Computed values

1. GaZn2PN4 (100) surface [I-4, tetragonal], film thickness 8.9 Å: hybrid DFT (HSE06) conduction band minimum below the vacuum level 5.05 eV